First-principles data

crystal  space group  case  theory  remark  result  experiment
Ag2GeMgSe4  I-4, tetragonal  -  HSE06  -  lattice constant a 6.043 Å; lattice constant c 11.42 Å; density 5.004 g/cm³; mean distance to the nearest neighbour 2.474 Å; shortest distance from Se to its first shell of neighbours 2.374 Å; longest distance from Se to its first shell of neighbours 2.702 Å  -
Br2ClGa  P1, triclinic  -  HSE06+D3(BJ)  -  computed smallest direct gap 3.935 eV  -
As4Ge2MgZn  I-4, tetragonal  -  r2SCAN  -  volume 23.6 Å³/atom  -
BeCd3S2Te2  P3m1, trigonal  at a pressure of 6 GPa  r2SCAN  without LO-TO splitting  highest zone-center phonon frequency 609 cm-1  -
AlInN2  R3m, rhombohedral  -  PBEsol  -  lowest optical phonon at the zone centre (negative if imaginary) 62.95 cm⁻¹  -
Lu2P2PdPt  Cm, monoclinic  -  r2SCAN+SOC  -  computed band gap 0.00 eV  -
alpha-Cl6W  -  at a pressure of 8 GPa  HSE06+D3  -  lowest optical phonon at the zone centre (negative if imaginary) 115.3 cm⁻¹  -
Hg7Se6Te  R3m, rhombohedral  at a pressure of 1.5 GPa  PBEsol  -  lowest optical phonon at the zone centre (negative if imaginary) 12.18 cm⁻¹  -
SeSnTe  P-3m1, trigonal  +3% (0001) biaxial strain  rVV10  -  strain normal to the (0001) plane -4.350 %  -
Co4Ge4LuSr  Cmmm, orthorhombic  -  HSEsol  -  volume 15.4 Å³/atom  -
AlTi  Cm, monoclinic  -  r2SCAN+rVV10  doubtful: it includes the strain energy of another functional's geometry  formation energy -0.34 eV/atom  AlTi (P4/mmm): formation enthalpy = -0.377 eV/atom (298 K)
Hg2Ge2P3Sb  C2  -  HSE06  -  mean electron effective mass 0.03 m_e  -
NiTe  Cmcm, orthorhombic  lattice fixed to that of PtTe  PBEsol+DMFT  -  largest lasting moment of a d shell in the paramagnet 0.163 μB; largest instantaneous moment of a d shell 1.004 μB; mass enhancement of the quasiparticles 1.647  -
InNbO2  R-3m, rhombohedral  -  PBEsol+DMFT  -  largest lasting moment of a d shell in the paramagnet 0.177 μB; largest instantaneous moment of a d shell 1.546 μB; mass enhancement of the quasiparticles 1.150  -
AsIn4P2Sb  P3m1, trigonal  -  GFN1-xTB (tight binding)  -  volume 28.7 Å³/atom  -
O4ScY  Cm, monoclinic  -  HSE06+BSE  -  binding energy of the lowest direct exciton 1.319 eV; energy of the lowest bright exciton 4.136 eV; refractive index at 589 nm with excitons 2.143  -